Calculated properties

r²SCAN run on cubic RbTcF6 (rubidium technetium fluoride) (Fm-3m), +1% biaxial strain in the (110) plane finished: average volume per atom = 25.8 Å^3/atom
optPBE-vdW run on rhombohedral Ir2NiAu2 intermetallic (R-3m) finished: net magnetization = 0.03 Bohr magnetons per atom
PET-MAD-S 1.6 (machine-learned potential) run on tetragonal BeSiN2 (I-42d) finished: formation energy = -1.40 eV/atom
SCAN0 run on CsNaLiTaS4 (I-4), at 2 GPa finished: calculated direct band gap = 4.595 eV
HSE run on monoclinic TlAuI2 (thallium gold iodide) (C2/m), +1% uniaxial strain along [001] finished: calculated band gap = 2.47 eV
LDA run on CrMn2Ni (P4/mmm), +0.75% uniaxial strain along [100] (remark: doubtful) finished: net magnetization = 1.14 Bohr magnetons per atom
r²SCAN+rVV10 run on cubic Cu7Si (copper silicide) (Fm-3m), -1% uniaxial strain along [110] finished: electronic density of states near the Fermi level (within about 0.2 eV) = 0.255 states/eV per atom, strain energy per atom = 0.680 meV per atom, σ_uniaxial (tensile > 0) = -1.999 GPa
vdW-DF3-opt1 run on 1T-HfSe2 (P-3m1) finished: average volume per atom = 24.5 Å^3/atom
r²SCAN run on hexagonal TaZn3 intermetallic (P-6m2) finished: average volume per atom = 15.5 Å^3/atom
OFR2 run on tetragonal Ti3Ni intermetallic (P4/mmm), on the lattice of Zr3Ni finished: electronic density of states near the Fermi level (within about 0.2 eV) = 1.695 states/eV per atom, ⟨vF⟩ = 1.597 10⁵ m/s
r²SCAN run on YLu3Sb2Te2 (Cm) finished: lattice parameter along the a axis = 14.30 angstrom, b = 4.307 angstrom, length of lattice vector c = 7.454 angstrom, density ρ = 8.173 g/cc, avg. NN distance rNN = 3.009 angstrom, β (conventional cell) = 99.98 deg
HSE run on BaAuSn (P63/mmc) finished: electronic density of states near the Fermi level (within about 0.2 eV) = 0.840 states/eV per atom, arithmetic mean of the Voigt and Reuss shear moduli = 10.47 GPa, modulus of elasticity (Hill average) = 29.05 GPa, elastic tensor component C11 = 72.43 GPa, elastic tensor component C12 = 63.65 GPa, elastic tensor component C13 = 24.33 GPa
GGA-PBEsol run on orthorhombic Ni5Al3 intermetallic (Cmmm) (remark: without LO-TO splitting) finished: highest optical phonon frequency at Γ = 404 cm-1
LDA run on rhombohedral NaN3 finished: average volume per atom = 13.2 Å^3/atom
LDA run on CV2 (P-3m1) finished: electronic density of states near the Fermi level (within about 0.4 eV) = 0.654 states/eV per atom
EAM (force field) run on trigonal CoPdNi4 intermetallic (P3m1), +2.4% uniaxial strain along [11-20], other dimensions held finished: lowest ω_opt(Γ) (< 0 if imaginary) = 54.61 cm-1
r²SCAN run on orthorhombic In2Ga2AlAs5 (indium gallium aluminum arsenide) (Imm2) finished: average volume per atom = 24.9 Å^3/atom
r²SCAN run on tetragonal Ta2Ti2GeSi (P4mm), +2.25% shear strain between [110] and [001] (remark: without LO-TO splitting) finished: highest optical phonon frequency at Γ = 420 cm-1
r²SCAN run on Zn3Ga2 (P-3m1) finished: formation energy = 0.15 eV/atom
r²SCAN-L run on tetragonal NbNiCu2 intermetallic (P4mm) finished: formation energy = -0.01 eV/atom
MACE-MPA-0 (machine-learned potential) run on InGa3Al2P6 (P3m1) finished: bulk modulus = 80 GPa
HSE run on monoclinic K2Ag2ThS4 (potassium silver thorium sulfide) (C2/m), +1.6% uniaxial strain along [100], other dimensions held finished: avg. NN distance rNN = 2.764 angstrom, minimum first-shell distance around Ag = 2.560 angstrom, longest Ag bond length in the first coordination shell = 2.945 angstrom
PET-OMAD-S (machine-learned potential) run on tetragonal KAgSe (potassium silver selenide) (P4/nmm), +1.8% shear strain between [001] and [110] (remark: without LO-TO splitting) finished: highest optical phonon frequency at Γ = 147 cm-1
r²SCAN run on orthorhombic CaLaCd2Si2 (calcium lanthanum cadmium silicide) (Imm2) finished: density ρ = 5.204 g/cc, avg. NN distance rNN = 2.815 angstrom, lattice parameter along the a axis = 4.477 angstrom, b = 16.97 angstrom, length of lattice vector c = 7.728 angstrom, mean separation ⟨d⟩ between lanthanum and its 12 closest neighbors = 3.345 angstrom
GGA-PBEsol run on tetragonal Nb6Mn4CoPd intermetallic (I4/mmm) finished: average volume per atom = 14.3 Å^3/atom
HSE run on 2H-MoTe2 (P63/mmc) finished: calculated band gap = 1.20 eV [measured: band gap 1.0 eV (2H, bulk, indirect)]
HSE run on CuAuSn8 (C222) finished: calculated band gap = 0.00 eV
MACE-MPA-0 (machine-learned potential) run on tetragonal InNiSn intermetallic (P4/nmm) finished: bulk modulus = 70 GPa
r²SCAN run on orthorhombic TiRu3Al2 intermetallic (Cmmm) finished: lattice parameter along the a axis = 4.243 angstrom, b = 12.70 angstrom, length of lattice vector c = 3.037 angstrom, density ρ = 8.217 g/cc, avg. NN distance rNN = 2.597 angstrom
LDA run on Zn4Se3Te (R3m) finished: formation energy = -0.60 eV/atom
optB88-vdW run on MoRu3RhAl3 (Amm2) (remark: doubtful: it includes the strain energy of another functional's geometry) finished: formation energy = -0.58 eV/atom
r²SCAN+rVV10 run on trigonal PbVAsO6 (P312) (remark: doubtful) finished: conduction-band effective mass = 1.40 m_e